Relaxed structures from a DFT study of As on In's site near the interface of HfO2 on In-terminated InAs(001)

They can include metastable forms and reference structures, such as a clean host or a free molecule. Learned potentials proposed many of the starting structures, and made any amorphous part.

A periodic cell (As41H2Hf42In47O95, charge +2), relaxed in r2SCAN:
227
Lattice="12.2171 0 0 0 12.2171 0 -0.5656 0.4822 28.2393" pbc="T T T"
O 2.891 3.484 0.058
In 11.923 2.674 0.154
In 8.663 6.893 0.416
In 9.312 11.877 0.447
In 2.872 0.181 0.635
In 2.717 6.708 0.797
As 1.709 4.265 1.182
As 7.256 4.972 1.591
As 4.632 1.817 1.678
As 10.308 1.642 1.847
As 10.716 7.952 1.775
As 7.383 10.782 1.777
As 4.522 8.135 1.893
As 1.312 10.795 1.996
In 8.818 3.428 3.16
As 11.991 6.287 3.192
In 6.032 0.258 3.283
In 2.986 3.196 3.267
In 5.857 6.381 3.342
In 8.994 9.319 3.325
In 11.978 0.203 3.354
In 2.845 9.367 3.5
As 10.478 4.961 4.692
As 1.346 1.769 4.782
As 7.452 1.858 4.837
As 4.32 4.835 4.829
As 1.108 7.73 4.789
As 7.415 7.874 4.854
As 10.407 10.936 4.863
As 4.415 11.006 4.868
In 12.036 3.344 6.266
In 2.829 0.258 6.383
In 8.92 0.269 6.392
In 5.854 3.313 6.373
In 2.738 6.278 6.374
In 8.925 6.376 6.379
In 5.91 9.437 6.389
In 11.914 9.382 6.368
As 10.524 1.792 7.818
As 4.322 7.859 7.819
As 1.34 10.849 7.841
As 4.328 1.791 7.91
As 7.4 4.833 7.877
As 10.462 7.837 7.928
As 7.451 10.914 7.947
As 1.241 4.813 7.951
In 12.006 0.166 9.338
In 8.984 3.309 9.342
In 5.843 0.216 9.402
In 5.841 6.359 9.411
In 2.854 9.346 9.441
In 2.805 3.298 9.468
In 11.975 6.37 9.525
In 8.959 9.332 9.5
As 7.442 1.77 10.797
As 1.251 1.708 10.896
As 10.638 10.771 10.949
As 10.392 4.837 10.978
As 4.295 4.887 10.984
As 7.378 7.816 11.015
As 1.326 7.882 11.047
As 4.405 10.847 10.958
In 8.933 12.312 12.174
In 5.972 3.354 12.315
In 11.909 3.227 12.4
In 2.805 12.388 12.37
In 8.887 6.315 12.614
In 2.777 6.365 12.649
In 5.937 9.375 12.606
In -0.036 9.402 12.762
As 4.48 1.709 13.664
As 10.216 1.708 13.744
As 7.714 10.839 13.925
As 1.242 4.615 14.03
As 7.321 4.718 14.147
As 10.566 7.684 14.163
As 4.293 7.964 14.188
As 1.514 11.084 14.241
In 5.98 12.379 15.117
In 11.813 0.431 15.313
In 3.088 3.192 15.26
In 8.521 2.748 15.508
In 11.52 5.564 15.526
In 5.573 6.105 15.53
In 9.393 9.469 15.688
In 3.235 9.722 15.955
O 11.075 10.79 16.04
O 10.087 4.145 16.142
O 3.909 4.913 16.142
O 5.153 10.816 16.222
O 6.672 1.716 16.45
O 2.773 1.741 16.654
O -0.129 1.985 16.797
H 8.207 9.319 16.93
O 9.422 1.706 17.191
O 1.59 9.236 17.315
O 10.913 8.335 17.588
O 11.804 5.35 17.714
O 5.631 6.33 17.692
O 8.445 6.517 17.67
Hf -0.253 10.089 17.725
Hf 10.725 3.218 17.831
O 4.15 9.038 17.826
Hf 1.472 1.679 18.04
Hf 3.899 5.291 18.151
Hf 5.705 10.351 18.163
Hf 5.843 1.81 18.282
O 0.818 11.921 18.278
O 4.722 3.371 18.388
Hf 10.253 6.7 18.503
O 7.55 11.388 18.522
O 4.924 12.272 18.504
O 2.307 3.911 18.642
O 10.141 10.888 18.612
O 2.3 6.524 18.722
Hf 9.096 0.486 18.793
Hf 7.102 6.801 19.019
O 6.939 8.871 18.983
Hf 2.6 8.647 19.089
O 0.127 3.066 19.207
O 9.747 4.575 19.169
O 7.555 2.008 19.283
Hf 0.781 5.15 19.47
O 2.589 1.243 19.706
O 10.044 2.106 19.653
O 0.483 9.6 19.672
Hf 8.662 9.948 19.709
O 2.923 10.556 19.778
O 9.039 7.752 19.879
O 11.763 6.847 19.988
O 7.236 5.062 20.123
O 4.371 5.104 20.168
O 4.347 7.859 20.209
O 5.361 10.423 20.234
Hf 3.478 3.211 20.297
Hf 8.474 3.48 20.327
Hf 1.247 11.498 20.371
O 5.037 1.865 20.463
Hf 4.256 12.091 20.46
O 11.743 12.51 20.56
O 9.01 11.834 20.743
Hf 11.563 2.359 21.096
O 2.134 4.962 21.078
O 1.84 7.834 21.16
O 10.236 9.527 21.233
Hf -0.051 8.403 21.258
O -0.287 4.508 21.373
Hf 3.469 6.525 21.518
O 6.878 7.298 21.468
Hf 5.611 8.898 21.503
O 7.691 9.75 21.688
O 1.282 2.535 21.838
O 2.671 12.144 21.845
O 5.823 12.294 21.904
O 9.732 3.205 21.993
O 6.966 3.278 22.046
Hf 8.873 7.951 22.009
O 8.849 5.839 22.106
Hf 10.592 11.492 22.063
O 0.42 10.453 22.166
O 3.775 2.933 22.343
Hf 6.883 5.293 22.324
Hf 5.537 1.921 22.592
O 10.85 7.432 22.638
O 11.251 1.144 22.711
O 5.032 5.748 22.668
Hf 10.58 5.099 22.773
O 4.131 8.173 22.759
Hf 1.437 4.448 22.936
Hf 7.199 11.373 23.129
Hf 2.357 1.42 23.206
O 5.664 10.051 23.284
O 9.078 12.245 23.398
O 2.832 5.743 23.509
O 0.098 5.665 23.796
Hf 9.861 1.94 23.927
O 8.612 8.038 23.983
O 10.852 10.554 24.034
O 4.109 1.015 24.097
O 6.743 1.036 24.068
O 11.153 3.514 24.081
Hf 0.75 10.559 24.318
O 1.961 3.132 24.379
O 6.776 5.251 24.421
O 1.073 12.614 24.355
Hf 4.616 6.038 24.648
Hf 4.278 9.211 24.553
O 9.851 5.726 24.668
O 0.439 8.555 24.668
O 2.76 10.531 24.743
Hf 10.615 7.833 24.784
O 8.435 3.014 24.861
O 7.809 10.523 24.955
O 5.783 7.748 25.063
O 3.272 7.584 25.339
O 10.633 0.935 25.504
Hf 11.588 4.816 25.678
Hf 7.508 8.583 25.712
Hf 9.649 11.174 25.652
Hf 7.068 1.789 25.919
Hf 8.292 4.867 25.863
O 5.098 10.432 26.044
Hf 3.962 12.22 25.982
O 4.25 4.556 26.109
O 1.384 5.322 26.078
Hf 1.373 7.353 26.08
O 9.718 9.1 26.054
Hf 0.311 0.952 26.25
O 11.551 6.819 26.236
Hf 2.397 3.58 26.339
O 0.176 11.079 26.275
O 0.245 3.089 26.487
O 5.305 1.292 26.64
O 2.429 1.414 26.559
O 8.118 6.744 26.615
O 8.255 12.666 26.642
O 10.053 4.317 26.949
O 7.023 3.602 26.953
H 2.852 6.654 27.482
O 1.01 8.482 27.71
O 6.982 8.912 27.664
O 10.082 11.115 27.698
O 3.538 11.492 27.848
In 5.278 3.919 28.079
O 0.229 1.181 28.226
In -0.35 10.069 28.165
In 5.219 10.123 28.201

A periodic cell (As41H2Hf42In47O95, charge +2), relaxed in r2SCAN:
227
Lattice="12.2171 0 0 0 12.2171 0 -0.5656 0.4822 28.2393" pbc="T T T"
In 5.84 3.241 0.136
In 11.86 2.695 0.155
In 8.615 6.852 0.42
In 9.296 11.862 0.452
In 2.846 0.184 0.626
In 2.705 6.661 0.8
As 7.307 4.899 1.669
As 10.739 7.872 1.736
As 1.106 4.762 1.771
As 7.374 10.759 1.803
As 10.335 1.592 1.88
As 4.538 1.696 1.912
As 4.563 8.065 1.864
As 1.321 10.762 2.01
In 8.818 3.33 3.189
In 2.885 3.264 3.265
As 11.925 6.224 3.257
In 8.995 9.254 3.314
In 5.963 0.118 3.413
In 11.995 0.143 3.382
In 5.879 6.332 3.36
In 2.889 9.304 3.44
As 10.51 4.793 4.735
As 1.361 1.713 4.796
As 4.346 4.782 4.841
As 1.184 7.632 4.765
As 7.46 1.759 4.868
As 7.446 7.811 4.872
As 10.416 10.86 4.861
As 4.404 10.848 4.966
In 12.088 3.222 6.345
In 11.923 9.297 6.348
In 2.84 0.194 6.394
In 8.938 0.184 6.413
In 5.871 3.239 6.375
In 2.785 6.188 6.41
In 8.961 6.313 6.384
In 5.942 9.324 6.455
As 1.343 10.774 7.831
As 4.336 1.734 7.917
As 10.522 1.71 7.855
As 7.418 4.769 7.871
As 4.333 7.779 7.869
As 10.484 7.776 7.933
As 1.257 4.758 7.982
As 7.465 10.85 7.975
In 5.851 0.167 9.413
In 8.989 3.253 9.358
In 5.867 6.285 9.437
In 12.016 12.301 9.356
In 2.824 3.24 9.489
In 11.99 6.323 9.548
In 2.859 9.294 9.457
In 8.979 9.274 9.516
As 7.446 1.72 10.808
As 1.256 1.651 10.896
As 4.303 4.835 11.001
As 10.395 4.795 10.98
As 7.387 7.772 11.024
As 10.642 10.717 10.972
As 4.407 10.805 10.96
As 1.327 7.844 11.065
In 8.925 12.253 12.193
In 5.982 3.308 12.325
In 11.913 3.18 12.394
In 2.814 12.347 12.38
In 8.894 6.277 12.622
In 5.949 9.35 12.613
In 2.785 6.33 12.662
In -0.031 9.368 12.789
As 4.493 1.664 13.665
As 10.206 1.68 13.734
As 7.734 10.776 13.95
As 1.239 4.574 14.018
As 7.327 4.688 14.141
As 10.567 7.651 14.17
As 4.286 7.956 14.181
As 1.504 11.071 14.251
In 6.008 12.345 15.113
In 3.097 3.159 15.241
In 11.799 0.431 15.322
In 8.517 2.72 15.507
In 11.519 5.533 15.514
In 5.585 6.101 15.499
In 9.435 9.384 15.784
In 3.23 9.726 15.955
O 11.068 10.791 16.046
O 10.069 4.132 16.131
O 3.908 4.909 16.071
O 5.148 10.811 16.225
O 6.683 1.697 16.436
O 2.741 1.708 16.622
O -0.141 2.003 16.785
H 8.15 9.33 16.93
O 9.426 1.691 17.189
O 1.568 9.255 17.314
O 10.871 8.361 17.56
O 11.785 5.369 17.69
O 5.614 6.338 17.654
O 8.429 6.541 17.655
Hf -0.259 10.122 17.74
Hf 10.708 3.222 17.829
O 4.131 9.049 17.819
Hf 1.458 1.698 18.026
Hf 3.866 5.295 18.08
Hf 5.683 10.364 18.178
Hf 5.838 1.819 18.269
O 4.696 3.366 18.315
O 0.787 11.943 18.285
Hf 10.234 6.716 18.5
O 7.531 11.397 18.532
O 4.908 12.288 18.496
O 2.277 3.916 18.562
O 10.117 10.893 18.621
O 2.29 6.54 18.705
Hf 9.079 0.494 18.802
Hf 7.075 6.809 18.998
O 6.907 8.882 19.01
Hf 2.579 8.675 19.087
O 0.106 3.09 19.207
O 9.742 4.595 19.155
O 7.551 2.032 19.266
Hf 0.765 5.162 19.442
O 2.587 1.28 19.688
O 10.027 2.123 19.651
O 0.462 9.619 19.679
Hf 8.636 9.961 19.727
O 2.901 10.591 19.758
O 9.025 7.776 19.87
O 11.755 6.867 19.97
O 4.355 5.12 20.064
O 7.228 5.075 20.088
Hf 3.467 3.225 20.24
O 4.331 7.913 20.2
O 5.34 10.457 20.248
Hf 8.466 3.499 20.321
O 5.042 1.9 20.432
Hf 1.228 11.512 20.392
Hf 4.241 12.128 20.459
O 11.724 12.524 20.574
O 8.99 11.85 20.754
O 2.132 4.918 21.004
Hf 11.538 2.375 21.104
O 1.834 7.859 21.129
O 10.22 9.539 21.246
Hf -0.063 8.413 21.262
O -0.299 4.54 21.396
Hf 3.454 6.513 21.43
O 6.872 7.307 21.473
Hf 5.608 8.907 21.502
O 7.669 9.765 21.704
O 1.236 2.533 21.82
O 2.653 12.167 21.835
O 5.811 12.353 21.903
O 9.719 3.229 22
O 6.975 3.288 22.035
Hf 8.871 7.958 22.014
O 8.871 5.855 22.057
Hf 10.569 11.513 22.079
O 0.405 10.463 22.171
O 3.733 2.928 22.292
Hf 6.891 5.31 22.308
O 4.991 5.615 22.531
Hf 5.515 1.971 22.595
O 11.196 1.168 22.718
O 10.852 7.446 22.651
Hf 10.557 5.099 22.808
O 4.223 8.062 22.8
Hf 1.412 4.47 22.894
Hf 7.159 11.407 23.139
Hf 2.333 1.464 23.202
O 5.588 10.112 23.242
O 2.732 5.875 23.348
O 9.038 12.258 23.42
O 0.078 5.65 23.835
Hf 9.82 1.958 23.953
O 8.602 8.059 23.983
O 4.083 1.065 24.111
O 6.699 1.062 24.093
O 11.095 3.517 24.139
O 10.845 10.62 24.05
O 1.04 0.43 24.337
O 1.866 3.153 24.34
O 6.851 5.359 24.346
Hf 0.741 10.597 24.329
Hf 4.54 6.148 24.447
Hf 4.276 9.258 24.564
O 9.827 5.744 24.69
O 0.395 8.597 24.692
O 2.751 10.579 24.732
Hf 10.596 7.837 24.797
O 8.383 3.03 24.894
O 7.769 10.539 24.961
O 5.77 7.824 25.088
O 3.209 7.65 25.3
O 10.617 0.967 25.524
O 4.156 4.553 25.481
Hf 9.615 11.2 25.646
Hf 11.587 4.834 25.708
Hf 7.495 8.593 25.724
Hf 7.011 1.817 25.947
Hf 8.227 4.888 25.853
O 9.712 9.133 26.043
Hf 3.924 12.261 25.988
Hf 1.354 7.391 26.092
O 5.075 10.462 26.053
Hf 0.326 1.044 26.232
O 1.378 5.362 26.162
Hf 2.528 3.693 26.295
O 11.532 6.836 26.257
O 0.22 11.154 26.288
O 2.425 1.449 26.553
O 0.27 3.163 26.606
O 8.107 6.759 26.629
O 8.226 0.482 26.664
O 5.276 1.289 26.707
O 6.892 3.65 26.956
O 10.026 4.328 26.969
H 2.814 6.668 27.487
O 1.012 8.512 27.729
O 6.977 8.916 27.691
O 10.072 11.108 27.703
O 3.508 11.49 27.854
O 3.284 4.088 28.041
In -0.299 10.142 28.119
O 0.218 1.184 28.232
In 5.204 10.133 28.195

A periodic cell (As41H2Hf42In47O95, charge +1, net moment 1 μB), relaxed in r2SCAN:
227
Lattice="12.2171 0 0 0 12.2171 0 -0.5656 0.4822 28.2393" pbc="T T T"
O 2.878 3.453 0.04
In 11.932 2.679 0.148
In 8.695 6.908 0.439
In 9.307 11.877 0.461
In 2.89 0.208 0.654
In 2.733 6.681 0.788
As 1.726 4.237 1.186
As 7.39 4.977 1.698
As 4.653 1.779 1.763
As 10.748 7.964 1.803
As 7.383 10.781 1.804
As 10.336 1.631 1.859
As 4.545 8.1 1.895
As 1.344 10.795 2.008
In 8.9 3.419 3.236
As 12.018 6.283 3.221
In 5.996 0.212 3.349
In 2.995 3.151 3.284
In 9.004 9.312 3.336
In 11.998 0.186 3.361
In 5.908 6.369 3.364
In 2.87 9.343 3.497
As 1.349 1.752 4.815
As 4.334 4.823 4.829
As 10.543 4.952 4.758
As 1.137 7.724 4.807
As 7.472 1.83 4.854
As 7.436 7.876 4.892
As 4.42 10.941 4.932
As 10.421 10.928 4.879
In 12.074 3.33 6.316
In 2.838 0.237 6.398
In 8.934 0.259 6.411
In 5.874 3.302 6.369
In 2.764 6.262 6.382
In 8.951 6.365 6.396
In 5.93 9.406 6.444
In 11.93 9.372 6.375
As 10.539 1.778 7.845
As 4.345 1.781 7.914
As 7.414 4.82 7.888
As 4.336 7.83 7.856
As 10.482 7.831 7.946
As 1.348 10.835 7.864
As 1.276 4.808 7.984
As 7.473 10.905 7.978
In 5.855 0.211 9.41
In 8.993 3.295 9.352
In 5.857 6.334 9.431
In 12.016 12.368 9.358
In 2.833 3.282 9.483
In 11.993 6.364 9.536
In 2.864 9.331 9.456
In 8.978 9.321 9.518
As 7.452 1.759 10.812
As 1.266 1.698 10.906
As 10.403 4.83 10.981
As 4.31 4.872 11.008
As 7.389 7.806 11.027
As 4.415 10.839 10.965
As 10.65 10.759 10.973
As 1.334 7.875 11.068
In 8.935 12.294 12.188
In 5.988 3.343 12.328
In 11.919 3.219 12.398
In 2.816 12.377 12.377
In 8.899 6.306 12.617
In 5.948 9.372 12.611
In 2.786 6.355 12.661
In -0.028 9.396 12.78
As 4.494 1.694 13.667
As 10.219 1.705 13.739
As 7.728 10.817 13.942
As 1.245 4.604 14.033
As 7.335 4.713 14.15
As 10.571 7.675 14.17
As 4.295 7.969 14.187
As 1.516 11.085 14.25
In 5.993 12.364 15.118
In 11.81 0.433 15.314
In 3.094 3.176 15.251
In 8.522 2.736 15.505
In 11.519 5.555 15.523
In 5.586 6.111 15.511
In 9.41 9.435 15.732
In 3.233 9.726 15.956
O 11.075 10.791 16.038
O 10.08 4.14 16.136
O 3.913 4.916 16.094
O 5.151 10.814 16.225
O 6.682 1.708 16.442
O 2.759 1.72 16.634
O -0.13 1.996 16.785
H 8.185 9.316 16.938
O 9.43 1.694 17.179
O 1.579 9.243 17.311
O 10.896 8.344 17.572
O 11.796 5.359 17.7
O 5.621 6.34 17.668
O 8.436 6.527 17.658
Hf -0.257 10.101 17.729
Hf 10.719 3.217 17.826
O 4.139 9.041 17.821
Hf 1.466 1.682 18.031
Hf 3.878 5.298 18.102
Hf 5.69 10.356 18.175
Hf 5.84 1.814 18.274
O 4.711 3.372 18.337
O 0.805 11.929 18.279
Hf 10.242 6.706 18.501
O 7.538 11.389 18.517
O 4.913 12.281 18.496
O 2.293 3.917 18.586
O 10.126 10.883 18.604
O 2.294 6.536 18.708
Hf 9.088 0.486 18.788
Hf 7.088 6.8 19.007
O 6.916 8.874 19.002
Hf 2.588 8.661 19.09
O 0.121 3.072 19.201
O 9.748 4.584 19.155
O 7.557 2.017 19.264
Hf 0.773 5.151 19.452
O 10.037 2.112 19.638
O 2.597 1.277 19.694
O 0.475 9.602 19.673
Hf 8.647 9.952 19.716
O 2.91 10.579 19.758
O 9.025 7.76 19.87
O 11.759 6.856 19.976
O 4.366 5.121 20.094
O 7.231 5.065 20.093
O 4.33 7.899 20.209
O 5.345 10.443 20.241
Hf 3.482 3.22 20.253
Hf 8.467 3.49 20.316
O 5.05 1.884 20.435
Hf 1.231 11.494 20.387
Hf 4.247 12.114 20.457
O 11.733 12.512 20.556
O 9.004 11.839 20.73
O 2.14 4.923 21.028
Hf 11.547 2.362 21.095
O 1.838 7.84 21.148
O 10.225 9.53 21.228
Hf -0.057 8.403 21.263
O -0.291 4.524 21.365
Hf 3.468 6.507 21.467
O 6.866 7.293 21.479
Hf 5.613 8.901 21.505
O 7.676 9.757 21.695
O 1.244 2.527 21.839
O 2.656 12.154 21.833
O 5.814 12.324 21.901
O 9.726 3.215 21.976
O 6.975 3.279 22.032
Hf 8.867 7.953 22.012
O 8.861 5.846 22.061
Hf 10.573 11.497 22.068
O 0.408 10.45 22.163
O 3.748 2.915 22.3
Hf 6.89 5.292 22.333
Hf 5.527 1.942 22.593
O 4.995 5.606 22.584
O 10.845 7.443 22.637
O 11.217 1.147 22.702
Hf 10.565 5.096 22.772
O 4.221 8.058 22.798
Hf 1.416 4.457 22.902
Hf 2.343 1.437 23.204
Hf 7.168 11.396 23.158
O 5.605 10.086 23.253
O 2.765 5.819 23.404
O 9.05 12.248 23.386
O 0.08 5.657 23.791
Hf 9.842 1.939 23.939
O 8.6 8.048 23.981
O 10.839 10.582 24.034
O 4.098 1.037 24.09
O 6.727 1.053 24.076
O 11.123 3.511 24.076
Hf 0.735 10.567 24.332
O 1.053 12.62 24.34
O 1.916 3.149 24.355
O 6.814 5.321 24.379
Hf 4.558 6.104 24.524
Hf 4.276 9.229 24.566
O 9.84 5.734 24.658
O 0.41 8.565 24.674
O 2.751 10.547 24.724
O 8.411 3.028 24.841
Hf 10.6 7.83 24.788
O 7.785 10.528 24.965
O 5.77 7.784 25.096
O 3.217 7.622 25.296
O 10.629 0.934 25.502
Hf 11.578 4.813 25.671
Hf 7.498 8.578 25.735
Hf 9.636 11.18 25.665
O 4.144 4.604 25.775
Hf 7.053 1.81 25.944
Hf 8.274 4.874 25.862
Hf 3.94 12.226 25.981
O 1.36 5.332 26.086
Hf 1.353 7.359 26.086
O 9.714 9.112 26.051
O 5.076 10.42 26.057
Hf 0.324 0.981 26.244
O 11.532 6.82 26.239
Hf 2.442 3.619 26.306
O 0.182 11.091 26.279
O 2.436 1.43 26.526
O 0.228 3.089 26.474
O 5.318 1.231 26.639
O 8.126 6.753 26.634
O 8.258 0.469 26.653
O 10.043 4.321 26.942
O 7.025 3.618 26.951
H 2.852 6.672 27.451
O 1.005 8.48 27.726
O 6.994 8.924 27.686
O 10.082 11.117 27.707
O 3.52 11.495 27.849
O 0.254 1.178 28.223
In 5.294 4.028 28.194
In -0.33 10.093 28.175
In 5.215 10.135 28.215

A periodic cell (As41H2Hf42In47O95, charge -2), relaxed in r2SCAN:
227
Lattice="12.2171 0 0 0 12.2171 0 -0.5656 0.4822 28.2393" pbc="T T T"
In 5.965 3.249 0.32
In 8.637 6.918 0.396
In 9.263 11.957 0.449
In 0.18 2.52 0.497
In 2.909 12.199 0.879
In 2.415 6.993 0.961
As 1.636 4.389 1.522
As 10.725 8.018 1.514
As 7.48 4.89 1.751
As 7.402 10.76 1.802
As 10.404 1.61 1.868
As 4.578 8.085 1.898
As 4.611 1.616 1.996
As 1.306 10.604 2.142
As 0.31 6.456 2.632
In 9.073 9.202 3.248
In 5.911 6.308 3.342
In 11.995 0.098 3.424
In 2.901 3.116 3.383
In 9.065 3.395 3.396
In 6.091 0.105 3.472
In 3.028 9.313 3.651
As 10.725 4.912 4.749
As 1.352 7.639 4.812
As 1.336 1.638 4.933
As 7.568 1.743 4.898
As 4.395 4.735 4.868
As 7.53 7.747 4.878
As 10.457 10.771 4.905
As 4.546 10.903 5.073
In 11.961 3.24 6.339
In 9.048 6.124 6.337
In 12.053 9.199 6.329
In 9.002 0.136 6.435
In 5.941 3.214 6.379
In 2.841 6.204 6.423
In 2.864 0.151 6.471
In 6.043 9.258 6.466
As 10.569 1.636 7.934
As 4.384 1.725 7.949
As 7.435 4.748 7.934
As 4.42 7.742 7.922
As 10.501 7.729 7.907
As 1.37 10.728 7.905
As 1.297 4.711 7.969
As 7.522 10.812 8.017
In 9.018 3.212 9.357
In -0.152 12.26 9.405
In 5.892 12.355 9.41
In 2.85 3.236 9.483
In -0.182 6.297 9.491
In 5.915 6.258 9.482
In 9.049 9.225 9.506
In 2.915 9.255 9.466
As 7.471 1.696 10.835
As 1.296 1.644 10.925
As 4.322 4.818 11.036
As 10.433 4.783 10.971
As 10.673 10.679 11.014
As 4.442 10.788 10.984
As 1.352 7.814 11.074
As 7.437 7.759 11.058
In 8.962 12.238 12.198
In 6.005 3.293 12.329
In 11.941 3.181 12.384
In 2.849 12.336 12.385
In 8.945 6.257 12.616
In 5.982 9.335 12.614
In 2.805 6.314 12.666
In 0.001 9.339 12.787
As 4.509 1.664 13.685
As 10.225 1.687 13.735
As 1.243 4.577 14.035
As 7.746 10.784 13.963
As 7.344 4.69 14.144
As 10.582 7.654 14.189
As 4.3 7.958 14.187
As 1.52 11.066 14.254
In 6.023 12.351 15.122
In 3.096 3.159 15.24
In 11.82 0.437 15.315
In 8.521 2.723 15.497
In 11.523 5.543 15.518
In 5.599 6.103 15.495
In 9.419 9.412 15.757
In 3.226 9.733 15.944
O 11.063 10.804 16.033
O 10.063 4.146 16.128
O 3.91 4.919 16.051
O 5.152 10.817 16.222
O 6.684 1.703 16.447
O 2.711 1.704 16.611
O -0.157 2.023 16.78
H 8.18 9.33 16.954
O 9.417 1.708 17.185
O 1.549 9.265 17.304
O 5.597 6.358 17.646
O 8.412 6.557 17.643
O 10.869 8.374 17.559
O 11.773 5.388 17.686
Hf -0.274 10.138 17.735
Hf 10.693 3.24 17.829
O 4.11 9.071 17.809
Hf 1.436 1.71 18.023
Hf 3.842 5.311 18.059
Hf 5.661 10.383 18.18
Hf 5.823 1.837 18.273
O 4.676 3.38 18.276
O 0.766 11.959 18.273
O 2.253 3.939 18.533
Hf 10.217 6.738 18.495
O 7.509 11.421 18.52
O 4.886 12.308 18.484
O 10.099 10.912 18.601
O 2.273 6.562 18.69
Hf 9.061 0.513 18.801
Hf 7.059 6.829 18.992
O 6.888 8.907 18.996
O 9.734 4.619 19.144
Hf 2.552 8.698 19.082
O 0.091 3.111 19.2
O 7.538 2.053 19.265
Hf 0.741 5.183 19.442
O 10.01 2.146 19.642
O 2.582 1.317 19.67
O 0.442 9.63 19.666
Hf 8.619 9.978 19.719
O 2.874 10.62 19.734
O 9.003 7.799 19.848
O 4.335 5.133 20.026
O 11.738 6.888 19.961
O 7.212 5.094 20.051
Hf 3.441 3.243 20.229
O 4.313 7.94 20.177
O 5.305 10.475 20.238
Hf 8.448 3.531 20.32
O 5.026 1.925 20.407
Hf 1.198 11.514 20.411
Hf 4.212 12.153 20.452
O 11.719 12.554 20.562
O 8.982 11.871 20.728
O 2.115 4.929 20.977
Hf 11.518 2.41 21.106
O 1.815 7.888 21.1
O 10.201 9.557 21.22
Hf -0.085 8.441 21.275
O -0.315 4.569 21.391
Hf 3.432 6.532 21.397
O 6.856 7.329 21.453
Hf 5.589 8.928 21.499
O 7.647 9.792 21.682
O 1.215 2.544 21.81
O 2.625 12.192 21.814
O 5.79 12.373 21.874
O 6.953 3.315 22.008
O 9.701 3.272 21.982
O 8.853 5.876 22.028
Hf 8.855 7.979 22.013
O 0.38 10.465 22.144
Hf 10.547 11.542 22.078
O 3.711 2.95 22.264
Hf 6.875 5.332 22.323
O 4.964 5.63 22.464
Hf 5.488 1.985 22.58
O 10.836 7.462 22.636
O 11.137 1.205 22.69
Hf 10.534 5.126 22.829
O 4.203 8.073 22.773
Hf 1.387 4.506 22.889
Hf 2.303 1.484 23.225
O 5.551 10.132 23.226
Hf 7.123 11.437 23.16
O 2.702 5.922 23.29
O 9.005 12.282 23.385
O 0.056 5.648 23.853
O 4.087 1.063 24.041
Hf 9.779 1.986 23.967
O 8.581 8.108 23.959
O 10.809 10.64 24.002
O 6.686 1.092 24.059
O 11.044 3.541 24.149
O 0.967 0.426 24.276
O 1.829 3.182 24.304
O 6.77 5.412 24.313
Hf 4.532 6.169 24.397
Hf 0.689 10.585 24.369
Hf 4.234 9.269 24.566
O 9.797 5.8 24.656
O 0.364 8.58 24.658
O 2.714 10.602 24.708
O 8.317 3.088 24.823
Hf 10.579 7.847 24.815
O 5.746 7.853 25.048
O 7.734 10.587 24.955
O 4.096 4.549 25.333
O 3.182 7.648 25.283
O 10.611 0.987 25.481
Hf 9.605 11.256 25.635
Hf 7.45 8.634 25.717
Hf 11.52 4.809 25.777
Hf 6.97 1.874 25.929
Hf 8.225 4.913 25.895
O 9.694 9.181 26.024
O 5.032 10.44 26.042
Hf 3.89 12.269 25.978
Hf 1.341 7.375 26.135
Hf 0.35 1.038 26.22
O 1.345 5.331 26.212
O 2.418 1.471 26.331
Hf 2.543 3.692 26.273
O 11.511 6.84 26.272
O 0.129 11.156 26.251
O 8.197 0.559 26.624
O 0.187 3.098 26.618
O 8.063 6.814 26.583
O 5.27 1.247 26.661
O 9.904 4.43 26.898
O 6.886 3.666 26.962
H 2.591 6.837 27.637
O 0.958 8.693 27.589
O 6.913 8.942 27.65
O 10.056 11.288 27.634
O 3.482 11.498 27.829
O 3.511 3.949 27.899
O 0.464 1.061 28.231
In -0.468 10.136 28.168
In 5.18 10.133 28.225
